[r²SCAN on r²SCAN+rVV10 geometries] F/AlN(0001) at θ = 0.75 F per surface Al, surface Al atom (bonded to 3 N and F; 1.8 Å below the adsorbate-free surface's top heavy atom) beside reacted SiH2Cl2 (split into ClH2Si (on Al and F) and Cl (on Al)), adsorbed at an areal density of 1.00/nm² (remark: the slab has an unscreened polarization field; other products may be lower): Q_Bader of Al (ground state) = 2.42 e, Bader charge on core-ionised Al, counting the hole's positive charge = 2.67 e
[r²SCAN on r²SCAN+rVV10 geometries] clean (0001)-oriented α-Al2O3 surface, surface Al atom (bonded to 3 O, and to Cl of the adsorbate; 0.3 Å above the adsorbate-free surface's top heavy atom; one of 3 alike) beside reacted WCl6 (split into Cl5OW (with O from the slab, on Al) and Cl (on Al)), adsorbed at an areal density of 0.73/nm² (remark: other products may be lower): Q_Bader of Al (ground state) = 2.47 e, Bader charge on core-ionised Al, counting the hole's positive charge = 2.89 e, CLS_max − CLS_min for Al 2p3/2 over like atoms (initial state) = 0.63 eV